First-principles data

Crystal, Functional, Mo-P distance to the leaving ligand in the reactant [Å], Total Wiberg-Mayer bond order to the leaving ligand, Relaxed force constant of the bond that breaks [N/m], Bader charge on the leaving ligand in the reactant [e], Electronic dissociation energy to unrelaxed fragments [kJ/mol]
gas-phase reaction Mo(CO)5(PF3) → Mo(CO)5 + PF3, PBE0-D3(BJ), 2.369, 0.64, 164, -0.09, 179